Computed values

Crystal & System & Method & Remark & Result \\
\hline
W(NtBu)2(NMe2)2 adsorbed on bare monoclinic HfO2(-111) & molecular adsorption, coverage 0.57 nm⁻² & rev-vdW-DF2//r2SCAN+rVV10 & not checked against measurements & adsorption energy, negative when adsorption is favourable -2.38 eV \\
an extra Ru atom in amorphous Ta3N5 & charge +3, Fermi level at mid-gap, mean over cells' lowest sites & HSE06 on r2SCAN geometries & not checked against measurements; a learned potential made the glass; the glass settled further in some cells & solution energy referenced to the isolated Ru atom -6.29 eV \\
Cu(hfac)2 adsorbed on Cu(111) & hfac: hexafluoroacetylacetonate & r2SCAN+rVV10//rev-vdW-DF2 & the same calculation in rev-vdW-DF2 missed its lab check & surface binding energy of the adsorbate, Eb (negative if bound) -2.08 eV; energy of formation from Cu(s), H2O(g), CH4(g), HF(g) and H2(g) 19.84 eV \\
180° (100) wall between ferroelectric domains of Pca21 orthorhombic ZrO2 & no reversal of the tetragonal pattern, polar layers displaced by half a cell, a strained 0% and b strained +3% in the plane normal to the polar axis & HSE06 on r2SCAN+rVV10 geometries & not checked against measurements & DW energy 249.7 mJ/m² \\
SiBr3Cl on the Si-terminated C49-TiSi2(021) surface (a < c < b) & - & optB88-vdW//rev-vdW-DF2 & the same calculation in rev-vdW-DF2 missed its lab check & surface binding energy of the adsorbate, Eb (negative if bound) -0.55 eV; formation energy referenced to gas-phase HCl, SiH4, HBr and H2 -3.68 eV \\
CH3C* → CH3* + C* on Si-terminated NiSi2(111) & - & rev-vdW-DF2 & not checked against measurements & energy of reaction with all species adsorbed separately 0.42 eV \\
P21/c monoclinic phase of ZrO2 with Cd dopants at 3.12% of cation sites and charge-neutralizing O vacancies at 1.56% of sites & 0 GPa, Zr31CdO63 quasirandom supercell, single configuration & DFT-PBEsol & not checked against measurements & one third of the trace of the optical dielectric tensor 5.27 \\
aqueous conversion of [Zr(O2)(OH)3(H2O)]⁻ (roughly trigonal prismatic, singlet, ligand bound by 2 O) to [Zr(HO2)(OH)4]⁻ (trigonal prismatic, singlet, ligand bound by 1 O and 1 OH, protonated at coordinated O) & balanced by liquid water; ligand, in any protonation state: peroxide & ωB97M-V/SMD//B3LYP-D4 with no outer waters & not checked against measurements & ΔG° at 25 °C 12.1 kJ mol⁻¹ \\
substitutional N at the O site in low-density amorphous InGaZnO4 (ρ = 5.53 g/cm³) & - & DFT-r2SCAN & a learned potential made the glass; not checked against measurements, and a related check on crystals missed; a single hole may be bound too weakly & standard deviation of the ε(+1/0) transition level across defect sites 0.48 eV; standard deviation of the ε(0/-1) transition level across defect sites 0.24 eV; σ[ε(+1/0) − EV] over sites 0.51 eV; σ[ε(0/-1) − EV] over sites 0.26 eV \\
gas-phase ion-pair formation e⁻ + Zr(NEt2)2 → Zr(NEt2)⁻ + NEt2⁺ (rearranged) + e⁻ & - & r2SCAN-D4//ωB97X-D3(BJ) & not checked against measurements; a ground state's spin is unsure & Eth (thermochemical, 0 K) 8.48 eV \\
titanium nitride & vacancy-assisted diffusion of substitutional indium on titanium sites, path: the lowest for long-range travel & RPBE & a rival form or path lies close; not checked against measurements & lowest eigenvalue of the saddle-point elastic dipole tensor relative to the orientation-averaged ground state (positive for lattice expansion) 4.6 eV; second-largest eigenvalue of the migration dipole tensor P_sad − ⟨Pgs⟩, ground state averaged over its orientations, positive sign for dilation 7.0 eV; maximum eigenvalue of the elastic dipole difference P_saddle − ⟨Pgs⟩, with ⟨ ⟩ the average over orientations (positive = expansive) 24.7 eV \\
gaseous Co(CO)4 & - & PBE0-D3(BJ) & - & Co-C bond length (central atom to ligand) 1.819 angstrom; IAO atomic charge at the Co centre 0.67 e; central-atom Co net charge from Bader charge analysis 0.63 e \\